First-principles data

Q: What does DFT-PBEsol give for a Nb(Ta) center in cubic Co1 Ga1 Li1 Ta1 in F-43m, no. 216 (site fraction 1/8)?
A: The substitution energy is -0.10 eV.